Calculated properties

compound, case, method, remark, energy of mixing from SnSe and PbSe as such sheets [meV/atom]
SnPbSe2, sheet, DFT-r2SCAN, doubtful: it includes the strain energy of another functional's geometry, -0.295